DFT results

magnesium indium tin nitride MgIn2SnN4 (I-42m, No. 121)
functional: PET-OMat-S (machine-learned potential)
bulk elastic modulus: 118 GPa

potassium barium tantalum oxide KBa2TaO5 (Immm, No. 71)
functional: MACE-MPA-0 (machine-learned potential)
bulk elastic modulus: 74 GPa

scandium indium aluminum nitride Sc2In2AlN5 (R-3m, No. 166)
functional: PET-OMAD-S (machine-learned potential)
bulk elastic modulus: 195 GPa

InGa3N3As (P3m1, No. 156)
functional: PET-OMat-S (machine-learned potential)
bulk elastic modulus: 107 GPa

intermetallic HfTiCu (I4mm, No. 107)
functional: HSE06
bulk elastic modulus: 123 GPa

barium zinc germanide BaZnGe3 (I4mm, No. 107)
functional: MACE-MPA-0 (machine-learned potential)
bulk elastic modulus: 52 GPa

La2LuAlO6 (R-3)
functional: PET-OMat-S (machine-learned potential)
bulk elastic modulus: 155 GPa

intermetallic MgTiPtZn (F-43m, No. 216)
functional: PBEsol
bulk elastic modulus: 134 GPa

Ag4TeSe5 (I4/m, No. 87)
functional: r2SCAN
bulk elastic modulus: 69 GPa

intermetallic TaNb2Co6Ga3 (Immm, No. 71)
functional: MACE-MPA-0 (machine-learned potential)
bulk elastic modulus: 216 GPa

BaAl2TiO6 (R-3)
functional: rigid-ion Morse (force field)
bulk elastic modulus: 97 GPa

Si2SeS3 (P-3m1, No. 164)
functional: LDA
bulk elastic modulus: 45 GPa